{"formula": "CdTe", "case": "Zn_Cd, in the q = 0 charge state", "xc": "r2SCAN", "remark": "such values missed their lab check, which had only other elements", "initial-state Te 3d binding-energy shift from the perfect crystal (mean over 4 atoms 2.7 Å from the defect's centre) [eV]": 0.05, "initial-state Cd 3d binding-energy shift from the perfect crystal (mean over 11 atoms 4.6 Å from the defect's centre) [eV]": 0.00, "initial-state Te 3d binding-energy shift from the perfect crystal (mean over 4 atoms 5.4 Å from the defect's centre) [eV]": -0.01}